Calculated properties

DFT (r2SCAN) gives Ti₁₁CrGa₆ [No. 189] a maximum magnetic moment on an individual atom of 3.16 Bohr magnetons, a J_s of 0.20 T, a magnitude of the spin polarization at the Fermi level of 39 % and an energy gain of the FM state over the most stable alternative spin configuration of 111 meV per magnetic atom.

r²SCAN+rVV10 gives Cu₄(SO₄)Te [No. 1] (remark: the magnetic order is undecided) a maximum magnetic moment on an individual atom of 0.71 Bohr magnetons, a J_s of 0.05 T, a magnitude of the spin polarization at the Fermi level of 0.00 % and an energy gain of the FM state over the most stable alternative spin configuration of 0.0 meV per magnetic atom.